{"formula": "8-formula-unit SrTiO₃ perovskite supercell with 6 Sn substituted for Ti", "case": "single SQS, relaxed to zero stress", "xc": "HSE06 on r2SCAN+rVV10 geometries", "remark": "not checked against measurements", "energy relative to 0.25 perovskite SrTiO3 + 0.75 perovskite SrSnO3 [meV per formula unit]": 29.4}